Formula; Symmetry; System; Theory; Remark; Result
wurtzite aluminum nitride; P63mc; (S(N) + Si(Al)) complex, ground-state structure at each charge state q; r2SCAN meta-GGA; not checked against measurements; "lowest eigenvalue of the elastic dipole tensor in charge state 0 (positive for lattice expansion) 13.1 eV; intermediate eigenvalue of the elastic dipole tensor in charge state 0 (positive for lattice expansion) 17.3 eV; elastic dipole tensor, max. principal value (q = 0, > 0 for expansion) 22.0 eV"
monoclinic HfO2; P21/c; In on Hf's site next to Nb on Hf's site, in its lowest form at each charge; HSE06 hybrid DFT; not checked against measurements; "lowest eigenvalue of the elastic dipole tensor in charge state 0 (positive for lattice expansion) -3.0 eV; intermediate eigenvalue of the elastic dipole tensor in charge state 0 (positive for lattice expansion) -1.2 eV; elastic dipole tensor, max. principal value (q = 0, > 0 for expansion) 1.2 eV"
alpha-quartz SiO2; P3221; N on O's site next to interstitial Na, in its lowest form at each charge; r2SCAN meta-GGA; not checked against measurements; "lowest eigenvalue of the elastic dipole tensor in charge state 0 (positive for lattice expansion) 0.7 eV; intermediate eigenvalue of the elastic dipole tensor in charge state 0 (positive for lattice expansion) 3.0 eV; elastic dipole tensor, max. principal value (q = 0, > 0 for expansion) 11.1 eV"
quartz-type germanium dioxide; -; point defect Cr(i), in the energetically most favorable arrangement on its migration route; HSE06 hybrid DFT; "a rival form or path lies close; the supercell may bias an open shell's anisotropy; not checked against measurements"; "lowest principal elastic dipole moment at charge +3 and E_F = E_v (positive sign: defect expands the lattice) -4.5 eV; second-largest principal value of the elastic dipole tensor P_ij at q = +3 with the Fermi level at the valence band edge (positive sign for expansion) -1.3 eV; maximum principal elastic dipole, charge +3, E_F − E_VBM = 0 (positive for expansion) -0.4 eV"
diamond-cubic germanium; Fd-3m; (Bi(Ge) + S(Ge)) complex, ground-state structure at each charge state q; HSE06 hybrid DFT; -; "lowest principal elastic dipole moment at charge +1 and E_F = E_v (positive sign: defect expands the lattice) 3.1 eV; second-largest principal value of the elastic dipole tensor P_ij at q = +1 with the Fermi level at the valence band edge (positive sign for expansion) 3.1 eV; maximum principal elastic dipole, charge +1, E_F − E_VBM = 0 (positive for expansion) 13.9 eV"
4H-silicon carbide; -; (B(C) + S(C)) complex, ground-state structure at each charge state q; DD-r²SCAN; not checked against measurements; "lowest eigenvalue of the elastic dipole tensor in charge state 0 (positive for lattice expansion) 20.6 eV; intermediate eigenvalue of the elastic dipole tensor in charge state 0 (positive for lattice expansion) 22.1 eV; elastic dipole tensor, max. principal value (q = 0, > 0 for expansion) 23.4 eV"
rutile tin dioxide; P42/mnm; point defect Be(i), in the energetically most favorable arrangement on its migration route; DFT (PBEsol); not checked against measurements; "lowest principal elastic dipole moment at charge +2 and E_F = E_v (positive sign: defect expands the lattice) 3.9 eV; second-largest principal value of the elastic dipole tensor P_ij at q = +2 with the Fermi level at the valence band edge (positive sign for expansion) 3.9 eV; maximum principal elastic dipole, charge +2, E_F − E_VBM = 0 (positive for expansion) 4.1 eV"
HZO; Pc; (C(O) + La(Hf)) complex, ordered alloy, lowest-energy configuration for each charge state; DD-r²SCAN; "the pair may not be bound; not checked against measurements"; "lowest principal elastic dipole moment at charge -3 and E_F = E_v (positive sign: defect expands the lattice) 24.9 eV; second-largest principal value of the elastic dipole tensor P_ij at q = -3 with the Fermi level at the valence band edge (positive sign for expansion) 38.0 eV; maximum principal elastic dipole, charge -3, E_F − E_VBM = 0 (positive for expansion) 45.4 eV"